Simulation summary

| Compound | Space group | System | Method | Remark | Ionization potential [eV] |
|---|---|---|---|---|---|
| LiI | - | (110) film, film thickness ~10 Å | LDA | - | 5.85 |
| ilmenite-type MgSiO3 | - | (0001) facet, slab thickness = 9.1 Å | PBE | - | 5.15 |
| PtTe2 | - | Bi at the Pt position (Bi_Pt) in a sheet, 1 out of 12 | PBEsol | - | 4.80 |
| SnBiSbTe4 | R3m | sheet, 1 layer | HSE06 | doubtful | 5.22 |